Relaxed structures from a DFT study of interstitial H at the threading edge (a-type) dislocation in AlN (P63mc)

They can include metastable forms and reference structures, such as a clean host or a free molecule. Learned potentials proposed many of the starting structures, and made any amorphous part.

The defect in the dipole's cell (Al340HN340, charge -2, net moment 1 μB), relaxed in r2SCAN:
681
Lattice="26.4386 0 -0.0002 1.6211 26.9622 -0.0001 0 0 9.9566" pbc="T T T"
Al 19.861 21.936 0.032
N 9.003 9.051 1.825
N 22.239 16.193 1.823
N 25.132 16.343 1.846
N 23.641 18.912 1.802
N 19.901 21.988 1.843
N 22.161 0.121 1.896
N 18.891 0.178 1.9
N 25.468 0.232 1.894
N 2.356 0.41 1.894
N 15.555 0.387 1.9
N 5.672 0.588 1.897
N 12.238 0.584 1.9
N 8.956 0.671 1.9
N 20.552 2.805 1.895
N 23.781 2.806 1.895
N 0.617 2.912 1.896
N 17.306 2.899 1.899
N 3.933 3.085 1.898
N 13.997 3.091 1.902
N 7.292 3.297 1.901
N 10.642 3.308 1.904
N 19.001 5.514 1.895
N 22.175 5.464 1.892
N 25.359 5.497 1.893
N 2.146 5.62 1.898
N 15.795 5.644 1.902
N 5.441 5.836 1.907
N 12.507 5.871 1.911
N 8.984 6.243 1.936
N 20.664 8.182 1.884
N 23.725 8.164 1.883
N 26.78 8.244 1.884
N 17.626 8.292 1.886
N 3.348 8.427 1.882
N 14.645 8.481 1.884
N 6.232 8.716 1.861
N 11.778 8.762 1.86
N 22.207 10.87 1.872
N 25.195 10.905 1.873
N 19.231 10.965 1.875
N 1.708 11.078 1.877
N 16.3 11.165 1.88
N 4.612 11.335 1.875
N 13.396 11.388 1.875
N 7.504 11.598 1.862
N 10.498 11.615 1.862
N 20.744 13.616 1.86
N 23.7 13.56 1.857
N 26.625 13.726 1.868
N 17.845 13.86 1.875
N 3.087 13.984 1.876
N 14.925 14.055 1.876
N 6.009 14.208 1.873
N 11.995 14.238 1.873
N 9.001 14.293 1.872
N 1.568 16.641 1.87
N 19.39 16.554 1.867
N 16.453 16.734 1.871
N 4.501 16.849 1.875
N 13.503 16.893 1.877
N 7.491 16.961 1.878
N 10.506 16.974 1.878
N 21.065 19.225 1.853
N 26.41 19.285 1.856
N 18.063 19.396 1.859
N 2.911 19.485 1.872
N 15.074 19.546 1.877
N 5.929 19.611 1.88
N 12.041 19.642 1.882
N 8.984 19.665 1.882
N 24.149 21.765 1.875
N 27.437 22.029 1.882
N 4.202 22.198 1.885
N 16.795 22.152 1.883
N 7.376 22.302 1.888
N 10.528 22.329 1.888
N 13.666 22.277 1.888
N 22.131 24.37 1.9
N 25.519 24.499 1.892
N 2.42 24.706 1.889
N 18.705 24.665 1.899
N 15.408 24.849 1.894
N 5.704 24.872 1.891
N 8.946 24.968 1.894
N 12.168 24.961 1.894
Al 22.234 17.924 2.437
Al 22.777 20.455 2.424
Al 25.895 21.025 2.447
Al 22.16 1.927 2.473
Al 18.916 1.98 2.475
Al 25.434 2.026 2.474
Al 2.306 2.196 2.476
Al 15.617 2.172 2.479
Al 5.642 2.385 2.477
Al 12.289 2.381 2.479
Al 8.969 2.479 2.478
Al 20.576 4.601 2.478
Al 23.77 4.603 2.477
Al 0.556 4.702 2.479
Al 17.373 4.695 2.48
Al 3.83 4.869 2.482
Al 14.112 4.877 2.484
Al 7.186 5.081 2.505
Al 10.752 5.097 2.502
Al 19.11 7.311 2.482
Al 22.188 7.26 2.479
Al 25.276 7.293 2.481
Al 1.911 7.409 2.485
Al 16.064 7.438 2.485
Al 4.918 7.6 2.488
Al 13.082 7.634 2.488
Al 7.758 7.907 2.493
Al 10.269 7.939 2.499
Al 20.693 9.977 2.478
Al 23.709 9.956 2.477
Al 26.718 10.038 2.48
Al 17.708 10.094 2.48
Al 3.241 10.224 2.481
Al 14.772 10.287 2.48
Al 6.144 10.494 2.478
Al 11.873 10.536 2.479
Al 9.006 10.749 2.478
Al 22.206 12.656 2.469
Al 25.199 12.69 2.472
Al 19.235 12.761 2.474
Al 1.704 12.873 2.476
Al 16.328 12.976 2.475
Al 4.612 13.125 2.478
Al 13.411 13.18 2.478
Al 7.525 13.35 2.482
Al 10.489 13.367 2.482
Al 23.712 15.327 2.46
Al 20.727 15.398 2.463
Al 26.638 15.513 2.468
Al 17.871 15.68 2.47
Al 3.09 15.781 2.475
Al 14.942 15.855 2.475
Al 6.022 15.984 2.48
Al 11.99 16.015 2.48
Al 9.003 16.064 2.481
Al 25.1 18.116 2.45
Al 1.493 18.44 2.468
Al 19.513 18.406 2.462
Al 16.544 18.537 2.47
Al 4.449 18.636 2.475
Al 7.469 18.743 2.478
Al 13.543 18.681 2.476
Al 10.512 18.757 2.478
Al 18.365 21.181 2.45
Al 2.648 21.258 2.463
Al 15.215 21.334 2.472
Al 5.815 21.393 2.471
Al 8.961 21.45 2.474
Al 12.092 21.429 2.475
Al 20.326 23.631 2.461
Al 23.864 23.552 2.453
Al 27.239 23.801 2.461
Al 17.018 23.919 2.466
Al 4.098 23.979 2.468
Al 7.345 24.089 2.472
Al 10.558 24.118 2.474
Al 13.769 24.062 2.472
Al 22.133 26.201 2.466
Al 25.453 26.296 2.466
Al 18.8 26.426 2.477
Al 2.349 26.488 2.47
Al 15.483 26.632 2.475
Al 5.667 26.661 2.472
Al 8.95 26.764 2.474
Al 12.204 26.756 2.474
N 7.725 7.825 4.347
N 10.298 7.842 4.348
N 9.008 10.718 4.334
N 23.716 15.303 4.335
N 20.708 15.354 4.34
N 22.184 17.902 4.298
N 25.104 18.087 4.317
N 19.46 18.325 4.348
N 22.871 20.538 4.31
N 18.271 21.17 4.348
N 18.912 2.008 4.388
N 22.164 1.954 4.385
N 25.44 2.056 4.383
N 2.31 2.229 4.385
N 15.614 2.201 4.39
N 5.648 2.415 4.391
N 12.282 2.412 4.394
N 8.968 2.505 4.393
N 20.578 4.616 4.382
N 23.772 4.619 4.381
N 0.556 4.722 4.382
N 17.375 4.711 4.386
N 3.828 4.893 4.388
N 14.115 4.897 4.391
N 7.205 5.118 4.395
N 10.736 5.129 4.399
N 19.115 7.306 4.374
N 22.189 7.259 4.373
N 25.274 7.292 4.373
N 1.9 7.404 4.372
N 16.078 7.426 4.374
N 4.889 7.578 4.366
N 13.113 7.606 4.368
N 23.713 9.944 4.365
N 20.69 9.961 4.366
N 26.725 10.024 4.367
N 17.7 10.071 4.369
N 3.249 10.204 4.368
N 14.766 10.261 4.37
N 6.15 10.466 4.359
N 11.869 10.503 4.359
N 22.206 12.633 4.354
N 19.219 12.729 4.359
N 25.211 12.67 4.357
N 1.723 12.85 4.364
N 16.31 12.944 4.367
N 4.629 13.101 4.365
N 13.395 13.153 4.366
N 7.534 13.328 4.357
N 10.481 13.344 4.357
N 26.655 15.488 4.352
N 17.847 15.637 4.361
N 3.106 15.757 4.364
N 14.922 15.828 4.366
N 6.033 15.966 4.364
N 11.978 15.996 4.365
N 9.003 16.05 4.364
N 1.498 18.417 4.358
N 16.516 18.511 4.364
N 4.453 18.623 4.367
N 7.469 18.736 4.37
N 10.505 18.75 4.371
N 13.528 18.668 4.37
N 25.924 21.039 4.368
N 2.656 21.264 4.375
N 15.192 21.335 4.376
N 5.816 21.4 4.377
N 12.083 21.432 4.377
N 8.958 21.455 4.377
N 23.875 23.598 4.38
N 20.358 23.681 4.382
N 27.246 23.833 4.378
N 4.102 24.003 4.38
N 17.007 23.954 4.384
N 7.346 24.108 4.381
N 10.555 24.134 4.382
N 13.761 24.082 4.383
N 22.134 26.239 4.39
N 25.461 26.335 4.383
N 2.355 26.524 4.382
N 18.801 26.455 4.39
N 5.672 26.691 4.385
N 15.475 26.667 4.389
N 8.951 26.788 4.386
N 12.2 26.781 4.387
Al 5.43 5.844 4.944
Al 12.527 5.874 4.943
Al 8.997 6.298 4.865
Al 9.005 8.993 4.947
Al 22.219 16.214 4.943
Al 19.387 16.546 4.948
Al 23.569 18.913 4.91
Al 21.028 19.285 4.947
Al 24.138 21.757 4.924
Al 22.155 0.134 4.957
Al 18.885 0.186 4.96
Al 25.464 0.254 4.959
Al 2.354 0.435 4.962
Al 15.566 0.393 4.965
Al 5.674 0.609 4.962
Al 12.245 0.598 4.964
Al 8.961 0.685 4.962
Al 20.55 2.814 4.962
Al 23.78 2.821 4.961
Al 0.614 2.934 4.961
Al 17.307 2.912 4.963
Al 3.932 3.11 4.961
Al 14.004 3.105 4.963
Al 7.295 3.323 4.955
Al 10.646 3.327 4.957
Al 19.005 5.519 4.963
Al 22.175 5.471 4.963
Al 25.354 5.508 4.962
Al 2.136 5.632 4.959
Al 15.809 5.649 4.959
Al 20.664 8.18 4.966
Al 23.723 8.164 4.965
Al 26.776 8.242 4.966
Al 17.631 8.284 4.967
Al 3.341 8.416 4.968
Al 14.655 8.465 4.968
Al 6.235 8.685 4.96
Al 11.776 8.724 4.961
Al 22.205 10.867 4.965
Al 25.198 10.901 4.966
Al 19.225 10.956 4.965
Al 1.715 11.066 4.967
Al 16.294 11.149 4.965
Al 4.623 11.315 4.966
Al 13.389 11.368 4.967
Al 7.517 11.571 4.966
Al 10.491 11.588 4.966
Al 20.734 13.61 4.96
Al 23.697 13.56 4.959
Al 26.632 13.717 4.962
Al 17.837 13.846 4.959
Al 3.099 13.967 4.964
Al 14.918 14.039 4.965
Al 6.023 14.19 4.968
Al 11.988 14.221 4.968
Al 9.004 14.28 4.967
Al 25.121 16.343 4.952
Al 1.566 16.625 4.959
Al 16.456 16.723 4.961
Al 4.505 16.835 4.967
Al 13.503 16.881 4.967
Al 7.494 16.952 4.969
Al 10.507 16.966 4.969
Al 26.364 19.266 4.954
Al 18.087 19.391 4.956
Al 2.89 19.474 4.965
Al 15.087 19.54 4.966
Al 5.921 19.607 4.968
Al 12.047 19.638 4.969
Al 8.984 19.663 4.969
Al 19.934 21.881 5.014
Al 27.421 22.036 4.953
Al 4.193 22.208 4.962
Al 16.819 22.152 4.966
Al 7.374 22.31 4.966
Al 10.534 22.334 4.967
Al 13.68 22.279 4.967
Al 22.111 24.377 4.954
Al 25.502 24.517 4.953
Al 18.737 24.634 4.971
Al 2.41 24.727 4.959
Al 5.701 24.891 4.963
Al 15.425 24.858 4.965
Al 8.95 24.982 4.964
Al 12.177 24.972 4.965
N 6.232 8.716 6.839
N 11.779 8.762 6.838
N 9.003 9.051 6.803
N 7.504 11.598 6.84
N 10.498 11.615 6.84
N 20.744 13.617 6.839
N 23.7 13.56 6.835
N 26.626 13.726 6.846
N 22.241 16.192 6.801
N 25.134 16.343 6.825
N 1.568 16.64 6.849
N 19.391 16.556 6.843
N 16.453 16.734 6.849
N 23.648 18.909 6.763
N 26.411 19.286 6.837
N 18.065 19.397 6.84
N 24.152 21.767 6.838
N 19.886 22 6.83
N 22.161 0.121 6.875
N 18.892 0.178 6.879
N 25.468 0.232 6.873
N 2.356 0.41 6.872
N 15.554 0.389 6.878
N 5.672 0.588 6.875
N 12.238 0.584 6.878
N 8.956 0.671 6.878
N 20.552 2.806 6.874
N 23.781 2.806 6.873
N 0.617 2.912 6.874
N 17.306 2.9 6.878
N 3.933 3.085 6.876
N 13.997 3.091 6.88
N 7.292 3.297 6.88
N 10.642 3.308 6.882
N 19.001 5.514 6.873
N 22.175 5.464 6.87
N 25.359 5.497 6.872
N 2.146 5.62 6.877
N 15.795 5.644 6.88
N 5.441 5.836 6.885
N 12.507 5.871 6.889
N 8.984 6.243 6.914
N 20.664 8.182 6.862
N 23.725 8.164 6.861
N 26.78 8.244 6.862
N 17.626 8.292 6.864
N 3.348 8.427 6.861
N 14.645 8.481 6.862
N 22.207 10.87 6.851
N 25.195 10.905 6.851
N 19.231 10.966 6.854
N 1.708 11.078 6.856
N 16.3 11.165 6.858
N 4.612 11.335 6.853
N 13.396 11.388 6.853
N 17.845 13.86 6.853
N 3.087 13.984 6.854
N 14.925 14.055 6.854
N 6.009 14.208 6.852
N 11.995 14.238 6.852
N 9.001 14.293 6.851
N 4.502 16.849 6.854
N 13.503 16.892 6.855
N 7.491 16.961 6.856
N 10.506 16.974 6.856
N 21.072 19.23 6.853
N 2.912 19.485 6.85
N 15.074 19.546 6.855
N 5.929 19.611 6.858
N 12.041 19.642 6.86
N 8.984 19.665 6.86
N 27.437 22.029 6.855
N 4.202 22.198 6.862
N 16.793 22.151 6.858
N 7.376 22.302 6.865
N 10.528 22.329 6.866
N 13.665 22.277 6.865
N 22.131 24.371 6.881
N 25.519 24.499 6.87
N 2.42 24.706 6.867
N 18.704 24.669 6.877
N 15.408 24.849 6.872
N 5.704 24.872 6.869
N 8.946 24.968 6.872
N 12.168 24.961 6.873
Al 22.206 12.656 7.447
Al 23.713 15.327 7.438
Al 20.728 15.4 7.44
Al 26.638 15.512 7.447
Al 17.871 15.68 7.445
Al 22.238 17.926 7.405
Al 25.102 18.116 7.431
Al 1.495 18.44 7.447
Al 19.517 18.407 7.437
Al 16.543 18.536 7.446
Al 22.82 20.45 7.431
Al 25.9 21.028 7.426
Al 18.358 21.183 7.433
Al 2.649 21.258 7.44
Al 15.213 21.334 7.448
Al 5.816 21.393 7.448
Al 23.865 23.549 7.433
Al 20.321 23.638 7.437
Al 27.24 23.8 7.439
Al 17.018 23.918 7.442
Al 4.098 23.979 7.445
Al 7.345 24.089 7.45
Al 13.769 24.062 7.45
Al 22.134 26.201 7.445
Al 25.453 26.296 7.444
Al 2.349 26.488 7.448
Al 5.667 26.661 7.45
Al 22.16 1.927 7.451
Al 18.916 1.981 7.453
Al 25.434 2.026 7.452
Al 2.306 2.196 7.454
Al 15.616 2.173 7.457
Al 5.642 2.385 7.455
Al 12.289 2.381 7.457
Al 8.969 2.479 7.456
Al 20.576 4.602 7.456
Al 23.77 4.603 7.455
Al 0.556 4.702 7.457
Al 17.373 4.695 7.458
Al 3.83 4.869 7.461
Al 14.112 4.877 7.462
Al 7.186 5.081 7.483
Al 10.752 5.097 7.48
Al 19.11 7.311 7.46
Al 22.188 7.26 7.458
Al 25.276 7.293 7.459
Al 1.911 7.409 7.463
Al 16.064 7.438 7.463
Al 4.918 7.6 7.466
Al 13.082 7.634 7.467
Al 7.758 7.907 7.471
Al 10.269 7.939 7.477
Al 20.693 9.977 7.456
Al 23.709 9.956 7.455
Al 26.718 10.038 7.458
Al 17.708 10.094 7.458
Al 3.241 10.224 7.459
Al 14.772 10.287 7.458
Al 6.145 10.494 7.456
Al 11.873 10.536 7.457
Al 9.006 10.749 7.456
Al 25.199 12.69 7.45
Al 19.235 12.761 7.451
Al 1.704 12.873 7.454
Al 16.328 12.976 7.453
Al 4.612 13.125 7.456
Al 13.411 13.179 7.456
Al 7.525 13.35 7.46
Al 10.489 13.367 7.46
Al 3.09 15.781 7.453
Al 14.941 15.855 7.453
Al 6.022 15.984 7.458
Al 11.99 16.015 7.458
Al 9.003 16.064 7.459
Al 4.449 18.636 7.453
Al 7.469 18.743 7.456
Al 13.543 18.681 7.454
Al 10.512 18.757 7.456
Al 12.091 21.429 7.452
Al 8.961 21.45 7.452
Al 10.558 24.118 7.452
Al 18.799 26.429 7.452
Al 15.483 26.632 7.452
Al 8.95 26.764 7.452
Al 12.204 26.756 7.452
N 1.9 7.403 9.35
N 4.889 7.578 9.344
N 13.113 7.606 9.346
N 7.725 7.824 9.325
N 10.298 7.842 9.327
N 23.713 9.944 9.344
N 20.69 9.961 9.344
N 26.726 10.023 9.345
N 17.7 10.071 9.347
N 3.249 10.204 9.346
N 14.765 10.26 9.348
N 6.15 10.466 9.337
N 11.869 10.503 9.337
N 9.008 10.718 9.313
N 22.206 12.632 9.333
N 19.218 12.728 9.337
N 25.212 12.668 9.335
N 1.724 12.848 9.342
N 16.308 12.942 9.345
N 4.629 13.101 9.343
N 13.394 13.152 9.344
N 7.534 13.328 9.335
N 10.481 13.344 9.335
N 23.718 15.3 9.313
N 20.707 15.353 9.318
N 26.658 15.485 9.33
N 17.841 15.63 9.337
N 3.108 15.757 9.342
N 14.918 15.826 9.344
N 6.033 15.966 9.343
N 9.002 16.05 9.343
N 11.976 15.996 9.343
N 22.201 17.894 9.273
N 25.113 18.082 9.299
N 19.439 18.308 9.33
N 1.504 18.416 9.336
N 16.505 18.507 9.339
N 4.455 18.623 9.346
N 7.469 18.736 9.349
N 10.503 18.75 9.349
N 13.524 18.667 9.348
N 22.992 20.531 9.282
H 20.677 20.698 9.34
N 25.958 21.047 9.347
N 18.235 21.172 9.336
N 18.912 2.01 9.366
N 22.164 1.954 9.364
N 25.44 2.057 9.362
N 2.311 2.23 9.363
N 15.613 2.203 9.368
N 5.648 2.415 9.369
N 12.281 2.412 9.372
N 8.968 2.505 9.371
N 20.578 4.616 9.361
N 23.772 4.619 9.36
N 0.556 4.722 9.361
N 17.375 4.712 9.364
N 3.828 4.893 9.366
N 14.115 4.898 9.369
N 7.205 5.118 9.373
N 10.736 5.129 9.377
N 19.115 7.306 9.352
N 22.189 7.259 9.352
N 25.274 7.292 9.351
N 16.077 7.426 9.352
N 2.665 21.265 9.353
N 15.179 21.335 9.353
N 5.819 21.4 9.355
N 12.079 21.432 9.355
N 8.958 21.456 9.356
N 23.884 23.599 9.361
N 20.346 23.696 9.361
N 27.252 23.837 9.356
N 4.104 24.005 9.358
N 17.002 23.957 9.362
N 7.347 24.108 9.36
N 10.554 24.135 9.36
N 13.759 24.083 9.361
N 22.135 26.24 9.368
N 25.462 26.338 9.361
N 2.357 26.526 9.36
N 18.798 26.463 9.367
N 5.673 26.692 9.363
N 15.474 26.669 9.367
N 8.951 26.788 9.365
N 12.199 26.782 9.366
Al 8.997 6.298 9.843
Al 22.155 0.134 9.935
Al 18.886 0.188 9.938
Al 25.465 0.255 9.937
Al 2.354 0.436 9.94
Al 15.563 0.397 9.944
Al 5.674 0.609 9.94
Al 12.244 0.599 9.942
Al 8.961 0.685 9.941
Al 20.55 2.815 9.941
Al 23.78 2.821 9.939
Al 0.614 2.934 9.94
Al 17.307 2.913 9.941
Al 3.932 3.11 9.939
Al 14.003 3.107 9.941
Al 7.295 3.323 9.934
Al 10.646 3.327 9.935
Al 19.006 5.519 9.941
Al 22.175 5.471 9.941
Al 25.354 5.508 9.94
Al 2.136 5.632 9.937
Al 15.809 5.649 9.938
Al 5.43 5.845 9.922
Al 12.527 5.874 9.922
Al 20.664 8.18 9.944
Al 23.723 8.164 9.944
Al 26.776 8.242 9.945
Al 17.631 8.284 9.945
Al 3.341 8.416 9.946
Al 14.655 8.465 9.946
Al 6.235 8.685 9.938
Al 11.776 8.724 9.939
Al 9.005 8.993 9.926
Al 22.205 10.866 9.943
Al 25.198 10.901 9.944
Al 19.224 10.955 9.944
Al 1.715 11.066 9.945
Al 16.294 11.148 9.944
Al 4.623 11.315 9.944
Al 13.389 11.367 9.945
Al 7.517 11.571 9.944
Al 10.491 11.588 9.945
Al 20.734 13.608 9.938
Al 23.698 13.558 9.938
Al 26.633 13.716 9.94
Al 17.834 13.843 9.938
Al 3.099 13.967 9.943
Al 14.917 14.038 9.943
Al 6.023 14.19 9.946
Al 11.988 14.221 9.946
Al 9.004 14.28 9.946
Al 22.222 16.207 9.921
Al 25.125 16.34 9.93
Al 19.376 16.532 9.928
Al 1.568 16.625 9.937
Al 16.452 16.72 9.939
Al 4.505 16.835 9.945
Al 13.501 16.881 9.946
Al 7.494 16.952 9.947
Al 10.506 16.966 9.947
Al 23.584 18.915 9.9
Al 21.005 19.191 9.928
Al 26.372 19.269 9.929
Al 18.066 19.386 9.932
Al 2.894 19.475 9.943
Al 15.08 19.54 9.944
Al 5.922 19.607 9.947
Al 12.045 19.638 9.947
Al 8.983 19.663 9.947
Al 24.182 21.76 9.912
Al 27.438 22.041 9.935
Al 4.198 22.209 9.941
Al 16.796 22.156 9.947
Al 7.375 22.31 9.944
Al 10.532 22.335 9.945
Al 13.673 22.28 9.946
Al 22.113 24.377 9.932
Al 25.506 24.521 9.931
Al 2.413 24.73 9.938
Al 18.728 24.65 9.949
Al 5.702 24.892 9.941
Al 15.422 24.861 9.943
Al 8.95 24.982 9.943
Al 12.176 24.973 9.943
